Computed values

HCOOH adsorbed on Rh(111) precovered with 1.3 acac per nm² (1.57 nm² cell, acac: acetylacetonate) was studied in rev-vdW-DF2, where its nearest surface Rh distance from adsorbate O equals 2.27 Å, its longest O–C bond in the adsorbed species equals 1.29 Å, its intra-adsorbate C–H bond length equals 1.11 Å and its intra-adsorbate O–H bond length equals 1.08 Å.